DFT results

[PBEsol] Nb₆Mo₄CoRu [I4/mmm, #139]: net spin moment = 0.1 μB/atom
[HSE06+D3(BJ)] VSSe [P3m1], on the lattice of HfSSe: net spin moment = 0.4 μB/atom
[r2SCAN] TiCo₂Al [Fm-3m, #225], on the lattice of TiAg2Al (remark: doubtful): net spin moment = 0.4 μB/atom; vs measured: unstrained TiCo2Al (Heusler): saturation moment per atom = 0.185 μB
[PBEsol+U+SOC] GdZn₂Al₂ [I4/mmm, #139]: net spin moment = 1.4 μB/atom
[HISS] CuSiSO2 [Pmc21], at 4 GPa (remark: doubtful): net spin moment = 0.2 μB/atom
[WC] Fe₅Pb [P-3m1, #164]: net spin moment = 2.0 μB/atom
[r2SCAN] Mn₃FeAl₆ [Amm2, #38] (remark: doubtful: it relaxed to a cell whose proportions differ from the given one's by over 8%): net spin moment = 1.1 μB/atom
[MVS] CoNiCu [P3m1, #156]: net spin moment = 0.9 μB/atom
[PBEsol+SOC] Fe3N2 [I4/mmm] (remark: not the ground state): net spin moment = 0.0 μB/atom
[PBEsol] MnFe₂Al₃ [P4/mmm, #123]: net spin moment = 0.5 μB/atom
[mBEEF] BaCo2O6 [P-31m]: net spin moment = 0.4 μB/atom
[r2SCAN] GdAsO₄ [I4₁/amd, #141], +2.25% shear strain between [110] and [001]: net spin moment = 1.2 μB/atom
[LDA] CoAlGe [P4/nmm, #129], +1% biaxial strain in the (110) plane: net spin moment = 0.1 μB/atom
[vdW-DF-cx] MnFe₂Pb₃ [Cmmm, #65]: net spin moment = 1.3 μB/atom
[PBEsol+SOC] Er2ScInO [P4/mmm]: net spin moment = 0.9 μB/atom
[HSE03] LaMnFeSn₂ [I-4m2, #119] (remark: not the ground state): net spin moment = 1.4 μB/atom